Relaxed structures from a DFT study of one S atom on free-standing monolayer 1H-WS2 with two S vacancies, one in each face and as close as they can be

They can include metastable forms, forms that only their symmetry keeps from distorting, and reference structures, such as a clean host or a free molecule. Many lattices were held, and may come from another functional. Learned potentials proposed many of the starting structures, and made any amorphous part.

A sheet (53 S and 27 W atoms, net moment 2 μB), relaxed in r2SCAN+rVV10:
80
Lattice="14.2861 8.2481 0 -14.2861 8.2481 0 0 0 17" pbc="T T F"
S -1.545 2.634 5.744
S 1.543 2.634 5.745
S -6.357 5.495 5.743
S -3.166 5.465 5.741
S -0.001 5.459 5.743
S 3.163 5.465 5.741
S 6.354 5.495 5.743
S -7.971 8.248 5.742
S -4.764 8.242 5.744
S -1.587 8.235 5.743
S 1.585 8.235 5.744
S 4.762 8.242 5.745
S 7.968 8.248 5.742
S -11.231 8.257 5.743
S 11.229 8.257 5.742
S -9.538 10.985 5.742
S -6.346 10.995 5.742
S -3.156 11.013 5.74
S -0.001 11.003 5.741
S 3.154 11.013 5.741
S 6.344 10.996 5.743
S 9.536 10.985 5.741
S -4.733 13.758 5.743
S -1.516 13.831 5.742
S 1.514 13.831 5.742
S 4.731 13.757 5.744
W -3.157 3.623 7.298
W -0.001 3.601 7.298
W 3.155 3.623 7.299
W -7.957 6.415 7.298
W -4.758 6.4 7.298
W -1.584 6.389 7.299
W 1.582 6.389 7.3
W 4.756 6.4 7.299
W 7.954 6.415 7.298
W -12.873 9.055 7.295
W 12.871 9.056 7.295
W -9.574 9.16 7.299
W -6.363 9.158 7.298
W -3.171 9.168 7.298
W -0.001 9.161 7.299
W 3.168 9.168 7.299
W 6.361 9.158 7.298
W 9.572 9.16 7.299
W -7.94 11.906 7.299
W -4.749 11.919 7.297
W -1.565 11.945 7.297
W 1.562 11.945 7.298
W 4.746 11.919 7.299
W 7.938 11.906 7.299
W -3.123 14.686 7.297
W 3.121 14.686 7.298
W -0.001 14.85 7.294
S -1.538 2.627 8.846
S 1.536 2.627 8.847
S -6.357 5.495 8.854
S -3.167 5.466 8.856
S -0.001 5.456 8.855
S 3.164 5.466 8.857
S 6.355 5.495 8.854
S -7.97 8.247 8.855
S -4.764 8.243 8.852
S -1.588 8.235 8.855
S 1.585 8.235 8.855
S 4.762 8.243 8.853
S 7.968 8.248 8.855
S -11.235 8.257 8.853
S 11.232 8.257 8.852
S -9.537 10.983 8.856
S -6.345 10.995 8.854
S -3.156 11.014 8.855
S -0.002 11.005 8.856
S 3.154 11.014 8.856
S 6.343 10.995 8.855
S 9.535 10.984 8.856
S -4.732 13.758 8.851
S -1.515 13.834 8.851
S 1.512 13.834 8.851
S 4.73 13.758 8.852
S -0.007 2.35 11.26
